SevenNet-l3i5 (machine-learned potential) predicts that monoclinic hafnium dioxide in P21/c, #14 has an energy relative to the fluorite phase of -84.91 meV/atom.

AM05 predicts that anatase-type zirconium oxide (remark: doubtful: it includes the strain energy of another functional's geometry) has an energy relative to the fluorite phase of -28.62 meV/atom.